Simulation summary

WC predicts that the (111) facet of Ag3Ni in Pm-3m (film 6.8 angstroms in thickness) (remark: doubtful: it includes the strain energy of another functional's geometry) has a surface energy σ of 1.17 J/m². SevenNet-l3i5 (machine-learned potential) predicts that the (10-10) facet of CsI2Tl in P-3m1 (film 18.0 angstroms in thickness) has a surface energy σ of 0.06 J/m². SevenNet-0 (machine-learned potential) predicts that the (010) facet of InLa2O6Sc in P21/c (film 11.5 angstroms in thickness) has a surface energy σ of 1.00 J/m². PET-OMat-S (machine-learned potential) gives the (100) surface of WIrO4 in Cmmm (9.8 Å film) a surface energy σ of 1.60 J/m². WC gives the (100) facet of KNi2Se2 in I4/mmm (film 3.9 angstroms in thickness) a surface energy σ of 0.49 J/m². MACE-MPA-0 (machine-learned potential) gives the (10-10) facet of GeMnPd in P-62m (film 10.1 angstroms in thickness) a surface energy σ of 1.24 J/m². DFT (r2SCAN) predicts that the (010) facet of FeMnP2 in Pmn21 (film 15.5 angstroms in thickness) (remark: doubtful: it includes the strain energy of another functional's geometry) has a surface energy σ of 2.07 J/m². DFT (PBE) predicts that the (11-20) facet of ordered Sc0.75In0.25N in R-3m (film 8.1 angstroms in thickness) has a surface energy σ of 2.32 J/m². DFT (PBE) predicts that the (110) facet of zinc-blende gallium mononitride (film 8.0 angstroms in thickness) has a surface energy σ of 1.71 J/m². PET-MAD-S 1.6 (machine-learned potential) gives the (11-20) facet of WC-type niobium(III) nitride (film 4.4 angstroms in thickness) a surface energy σ of 3.20 J/m². DFT (r2SCAN) predicts that the (100) facet of Co2NiSi6 in Immm (film 5.7 angstroms in thickness) (remark: doubtful: it includes the strain energy of another functional's geometry) has a surface energy σ of 1.88 J/m². LDA+U gives the (010) facet of thorium titanate in C2/m (film 7.6 angstroms in thickness) (remark: doubtful: it includes the strain energy of another functional's geometry) a surface energy σ of 1.19 J/m². MACE-MPA-0 (machine-learned potential) predicts that the (110) facet of InLiO in P4/mmm (film 6.2 angstroms in thickness) has a surface energy σ of 0.59 J/m². DFT (PBE) predicts that the (100) facet of AlAs2Ga2Sb in I-4m2 (film 8.2 angstroms in thickness) (remark: doubtful: it includes the strain energy of another functional's geometry) has a surface energy σ of 0.54 J/m². PBE+D3(BJ) predicts that the (11-20) facet of ordered Mg0.5Zn0.5O in R-3m (film 7.6 angstroms in thickness) (remark: doubtful: it includes the strain energy of another functional's geometry) has a surface energy σ of 2.46 J/m². PET-OMAD-S (machine-learned potential) gives the (11-20) facet of CuPt-ordered In0.5Al0.5P in R3m (film 6.1 angstroms in thickness) a surface energy σ of 0.85 J/m². MACE-MPA-0+D3(BJ) (machine-learned potential) gives the (100) facet of α-cristobalite germanium(IV) oxide in P41212 (film 9.9 angstroms in thickness) a surface energy σ of 0.66 J/m². DFT (r2SCAN) predicts that the (11-20) facet of zinc silicon nitride in P3m1 (film 7.6 angstroms in thickness) has a surface energy σ of 1.21 J/m². DFT (r2SCAN) gives the (100) facet of zirconium silicon selenide in P4/nmm (film 3.6 angstroms in thickness) a surface energy σ of 1.01 J/m². DFT (PBEsol) predicts that the (110) facet of Ni3Pd in Pmmm (film 6.2 angstroms in thickness) has a surface energy σ of 2.02 J/m². MACE-MPA-0 (machine-learned potential) predicts that the (10-11) facet of FeNi2Pt2 in R-3m (film 9.1 angstroms in thickness) has a surface energy σ of 2.15 J/m². PBE+D3(BJ)+U predicts that the (11-20) facet of 3R-copper indium oxide (film 10.1 angstroms in thickness) (remark: doubtful: it includes the strain energy of another functional's geometry) has a surface energy σ of 1.11 J/m². DFT (PBE) gives the (11-20) facet of Al2NP in R3m (film 6.9 angstroms in thickness) a surface energy σ of 0.47 J/m². WC gives the (11-20) facet of wurtzite aluminium antimonide (film 10.9 angstroms in thickness) (remark: doubtful: it includes the strain energy of another functional's geometry) a surface energy σ of 0.59 J/m². DFT (r2SCAN) gives the (010) facet of Cd3SeTe2 in Imm2 (film 20.2 angstroms in thickness) a surface energy σ of 0.27 J/m². DFT (PBE) gives the (010) facet of AlAs2K2Na in Ibam (film 22.7 angstroms in thickness) a surface energy σ of 0.16 J/m². PET-MAD-S 1.6 (machine-learned potential) gives the (010) facet of ordered Ga0.2Al0.8Sb in Imm2 (film 10.9 angstroms in thickness) a surface energy σ of 0.66 J/m². DFT (PBEsol) gives the (11-20) surface of BaCd2CTe in P3m1 (4.4 Å film) (remark: doubtful: it includes the strain energy of another functional's geometry) a surface energy σ of 0.45 J/m². vdW-DF2 predicts that the (100) facet of C2MoTa in Imm2 (film 7.4 angstroms in thickness) (remark: doubtful: it includes the strain energy of another functional's geometry) has a surface energy σ of 2.60 J/m². DFT (r2SCAN) predicts that the (11-20) surface of Al2SbP in R3m (8.2 Å film) (remark: doubtful: it includes the strain energy of another functional's geometry) has a surface energy σ of 0.65 J/m². PET-MAD-S 1.6+D3(BJ) (machine-learned potential) gives the (0001) facet of corundum-type diindium trisulfide (film 5.8 angstroms in thickness) a surface energy σ of 0.49 J/m². SevenNet-0+D3(BJ) (machine-learned potential) gives the (001) facet of B20 cobalt monosilicide in P213 (film 8.8 angstroms in thickness) a surface energy σ of 2.05 J/m².